DFT results

* AgRh8W3 in P1, two solute atoms near each other: hybrid DFT (HSE06) density of states within about 0.4 eV of the Fermi level 0.477 states/eV per atom
* Hf8C3N4 in C2/m, Zr substituting for Hf (next to 1 C and 4 N), 1 in 16: PET-MAD-S 1.6 (machine-learned potential) substitution energy -0.17 eV
* CGe14Sn in P3m1: DFT (PBEsol) density of states within about 0.4 eV of the Fermi level 0.107 states/eV per atom
* AlB2-type YB2 in P6/mmm, K substituting for Y, 1 in 8: TM (remark: doubtful: it includes the strain energy of another functional's geometry) substitution energy 5.55 eV
* AgZr3 in Pm-3n, copper incorporated on the silver sublattice (Cu_Ag), substituted fraction x = 1/8: DFT (LDA) (remark: doubtful: it includes the strain energy of another functional's geometry) substitution energy 0.26 eV
* scheelite-type BaO4W in I4_1/a, lead incorporated on the tungsten sublattice (Pb_W), doped with 12.5% lead: DFT (r2SCAN) theoretical widest gap near the Fermi level 2.106 eV, theoretical gap between filled and empty levels 0.132 eV
* CoPt3(110) slab in P4/mmm, t_film = 7.7 Å: DFT (r2SCAN) surface energy 2.10 J/m²
* orthorhombic AgInSe2(100) slab, t_film = 7.3 Å: hybrid DFT (HSE06) mean distance to the nearest neighbour 2.541 Å, distance between the film's outermost nuclei 5.389 Å, shortest distance between two atoms 2.525 Å